First-principles data

r2SCAN+U gives Ca3Cr2O7 (I4/mmm) a G of 86.2 GPa, a Young's modulus of elasticity of 221 GPa, a Poisson's ratio ν of 0.28, a ρ of 4.13 g cm⁻³, an incompressibility K of 167 GPa and a universal anisotropic index of 0.07.
r2SCAN + SOC gives C9H5N3 (No. 14) a hole-band spin splitting of 0.00 meV, an α (VB spin splitting) of 0.00 eV Å, a spin splitting of the conduction band of 0.00 meV and a linear spin-splitting coefficient of the conduction band of 0.00 eV Å.
r2SCAN+rVV10 predicts that Pb4La2O7 (No. 2) has a shortest Pb–O bond length of 2.18 Å and a shortest La–O bond length of 2.35 Å.
r2SCAN predicts that PdCu2Au6 (No. 12) has a mean Bader charge on palladium atoms of 0.08 e, a mean Bader charge on copper atoms of 0.39 e and a mean Bader charge on gold atoms of -0.14 e.